Calculated properties

Compound; Space group; Theory; Result
Ti7Sn16SiO32; I222; r2SCANh; "calculated band gap including spin-orbit coupling 1.89 eV; crystallographic density Dx 5.46 g/cc"
Al7InCd8Sb8Te8; P1, triclinic; HSEsol; "calculated band gap including spin-orbit coupling 1.42 eV; crystallographic density Dx 5.29 g/cc; ΔE vs. competing phases 15 meV/atom"
Ga7Bi24AsO48; Cm, monoclinic; r2SCANh; "calculated band gap including spin-orbit coupling 2.65 eV; crystallographic density Dx 8.41 g/cc; ΔE vs. competing phases 76 meV/atom"
Pt7Sn(SO4)8; P-1; DFT-HSE06; "calculated band gap including spin-orbit coupling 3.20 eV; crystallographic density Dx 5.02 g/cc; ΔE vs. competing phases 54 meV/atom"
In7SbSi8O28; C2, monoclinic; r2SCANh; "calculated band gap including spin-orbit coupling 3.34 eV; crystallographic density Dx 5.03 g/cc; ΔE vs. competing phases 22 meV/atom"
Nb8Ta4O28ClF3; Cmmm, orthorhombic; DFT-HSE06; "calculated band gap including spin-orbit coupling 3.29 eV; crystallographic density Dx 6.22 g/cc; ΔE vs. competing phases 66 meV/atom"
Al16Mg7SrGe8N32; I-42m, tetragonal; r2SCANh; "calculated band gap including spin-orbit coupling 4.25 eV; crystallographic density Dx 4.00 g/cc; ΔE vs. competing phases 80 meV/atom"
AlGa7Bi24O48; Cm, monoclinic; r2SCANh; "calculated band gap including spin-orbit coupling 3.13 eV; crystallographic density Dx 8.41 g/cc; ΔE vs. competing phases 67 meV/atom"
Ti16Zn15PbO48; R3, rhombohedral; HSEsol; "calculated band gap including spin-orbit coupling 2.99 eV; crystallographic density Dx 5.59 g/cc; ΔE vs. competing phases 61 meV/atom"
Ti12Pb7SrO32; Cm, monoclinic; HSE06+D3; "calculated band gap including spin-orbit coupling 2.83 eV; crystallographic density Dx 6.31 g/cc; ΔE vs. competing phases 43 meV/atom"
Sr24V15O60(AsO4); R3m; DFT-HSE06; calculated band gap including spin-orbit coupling 5.28 eV
Ca15BaGe16O48; Cm, monoclinic; r2SCANh; "calculated band gap including spin-orbit coupling 3.53 eV; crystallographic density Dx 5.34 g/cc; ΔE vs. competing phases 85 meV/atom"
Cr7Ba24TeO48; Cm, monoclinic; DFT-HSE06; calculated band gap including spin-orbit coupling 1.88 eV
Nb8Sn7MnO28; C2, monoclinic; r2SCANh; "calculated band gap including spin-orbit coupling 2.86 eV; crystallographic density Dx 5.50 g/cc; ΔE vs. competing phases 112 meV/atom"
Pb8In15GaO40; Cm; DFT-HSE06; calculated band gap including spin-orbit coupling 1.61 eV
Sn16MgSr15O48; I-42m, tetragonal; DFT-HSE06; "calculated band gap including spin-orbit coupling 3.54 eV; crystallographic density Dx 6.36 g/cc; ΔE vs. competing phases 19 meV/atom"